TaNb5Ir2 (I4/mmm)
functional: PBEsol
electronic DOS in a window of about ±0.2 eV centered on the Fermi energy: 0.842 states/eV per atom
modulus of rigidity (Hill average): 48.98 GPa
modulus of elasticity (Hill average): 137.2 GPa
c$_{11}$: 325.9 GPa
c$_{12}$: 188.0 GPa
c$_{13}$: 175.4 GPa

ZnN$_{6}$ (zinc nitride) (C2), -2.4% biaxial strain in the (001) plane
functional: r²SCAN
ΔE vs. the undeformed cell: 2.573 meV/atom
average in-plane stress (tensile positive): -1.241 GPa